DFT results

r2SCAN0 run on rhombohedral beryllium carbonate (BeCO₃) [R3, #146] finished: E_f = -1.94 eV atom⁻¹ [lab value: BeCO3 (phase not stated): formation enthalpy = -245 kcal/mol (298.15 K)]
HSE06 run on monoclinic Y₂HfO₅ [C2/c, #15] finished: net magnetization = 0.00 μB per atom
r2SCAN run on tetragonal ZrZnGe [P4/nmm, #129], non-spin-polarized finished: volume = 17.2 Å3/atom
r2SCAN+rVV10 run on cubic KRuO₃ [Pm3̄m, #221] finished: E_f = -1.42 eV atom⁻¹